Task: estimate the transition-state theory on optB88-vdW//r²SCAN+rVV10 result for the reaction O-H* + WCl5 → O-WCl4* + HCl on SiOCH, modeled as methylated amorphous SiO2 with 2.8 Si-CH3 and 1.4 OH per nm² (cell footprint 1.45 nm², gas pressure set to 10 Pa) (remark: r2SCAN+rVV10 missed its lab check on sticking probabilities; one patch of a glass that a learned potential made; the slab may have a lower form).
Answer: activation energy for reaction out of the adsorbed state from the Arrhenius equation at 250 °C 0.46 eV, log10(k/s⁻¹) from the adsorbed state at 250 °C 8.0, log10 of the reverse rate constant in s⁻¹ at 250 °C 8.5 and base-10 logarithm of the reactive sticking coefficient, 250 °C -1.5